δ-CW was studied in r2SCAN meta-GGA, where its mean density of states in a window of roughly ±0.4 eV centred on EF equals 0.142 states/eV per atom.
Within optPBE-vdW, lanthanum zirconium tantalum nitride (LaZrTaN3) [No. 11] is found to have a mean density of states in a window of roughly ±0.4 eV centred on EF of 0.336 states/eV per atom.